Calculated properties

Calculations on CoPtSi4 (cobalt platinum silicide) in No. 166 with optB88-vdW yield an electronic DOS in a window of about ±0.4 eV centered on the Fermi energy of 0.218 states/eV per atom.
Calculations on nitrogen-site oxygen (site 1 of 2) in gamma-Nb4N3 in No. 139 (16.7% O doping) with DFT-r2SCAN yield an electronic DOS in a window of about ±0.4 eV centered on the Fermi energy of 0.343 states/eV per atom.
Calculations on WMoN2 in Pmm2 with AM05 yield an electronic DOS in a window of about ±0.4 eV centered on the Fermi energy of 0.525 states/eV per atom.
With DFT (LDA), we obtain for Co substituting for Pt in Pt in Fm-3m (1 in 27) an electronic DOS in a window of about ±0.4 eV centered on the Fermi energy of 1.524 states/eV per atom, a degree of spin polarisation around EF of -8.37 %, a net μ_spin per cell of 3.447 Bohr magnetons and a maximum local spin moment of 2.057 Bohr magnetons.
Calculations on a substitutional zinc atom in hcp rhenium in No. 194 (substitution level 1/36) with DFT-PBEsol yield an electronic DOS in a window of about ±0.4 eV centered on the Fermi energy of 0.837 states/eV per atom.
With DFT-PBEsol, we obtain for intermetallic PdAuPb8 in No. 21 (remark: doubtful: the average over energy may be far from the value at the Fermi level itself, and can even change the other way) an electronic DOS in a window of about ±0.4 eV centered on the Fermi energy of 0.507 states/eV per atom.
Calculations on selenium-site bismuth (site 3 of 5) in ZrTi2SSe5 in No. 156 (20% Bi doping) with PBE+D3(BJ) yield an electronic DOS in a window of about ±0.4 eV centered on the Fermi energy of 0.384 states/eV per atom.
Calculations on intermetallic Mo2CuAl5 in No. 123 with DFT-PBEsol yield an electronic DOS in a window of about ±0.4 eV centered on the Fermi energy of 0.199 states/eV per atom.
With DFT-r2SCAN, we obtain for Cl substituting for C in rock-salt NbC in Fm-3m (6.25% Cl) an electronic DOS in a window of about ±0.4 eV centered on the Fermi energy of 0.312 states/eV per atom.
Calculations on nitrogen-site oxygen in TaWN2 (tantalum tungsten nitride) in No. 187 (5.56% O doping) with DFT-PBE yield an electronic DOS in a window of about ±0.4 eV centered on the Fermi energy of 0.399 states/eV per atom.
Calculations on tin-site gallium (site 3 of 3) in Fe2SnGe (iron tin germanide) in No. 187 (11.1% Ga doping) with DFT-PBEsol yield an electronic DOS in a window of about ±0.4 eV centered on the Fermi energy of 0.780 states/eV per atom, a degree of spin polarisation around EF of -43.92 %, a net μ_spin per cell of 26.92 Bohr magnetons and a maximum local spin moment of 1.603 Bohr magnetons.
With DFT-r2SCAN, we obtain for C substituting for N (next to 3 Mn and 3 Mo) in MgMnMo2N4 in P-3m1 (6.25% C) an electronic DOS in a window of about ±0.4 eV centered on the Fermi energy of 0.176 states/eV per atom, a degree of spin polarisation around EF of -6.31 %, a net μ_spin per cell of 18.8 Bohr magnetons and a maximum local spin moment of 3.969 Bohr magnetons.
Calculations on Pt3PdSi4 (platinum palladium silicide) in No. 6 with DFT-PBEsol yield an electronic DOS in a window of about ±0.4 eV centered on the Fermi energy of 0.260 states/eV per atom.
Calculations on PdPtTe2 (palladium platinum telluride) in No. 47 with DFT-r2SCAN yield an electronic DOS in a window of about ±0.4 eV centered on the Fermi energy of 0.173 states/eV per atom.
Calculations on Ga substituting for B in Sc3BIn in R-3m (1 in 7) with DFT-PBE (remark: doubtful: the average over energy may be far from the value at the Fermi level itself, and can even change the other way) yield an electronic DOS in a window of about ±0.4 eV centered on the Fermi energy of 0.822 states/eV per atom.
With PBEsol+D3(BJ), we obtain for Bi substituting for Ge (next to 3 Ge and 1 Si) in Ge3Si2C in P3m1 (1 in 12) an electronic DOS in a window of about ±0.4 eV centered on the Fermi energy of 0.177 states/eV per atom.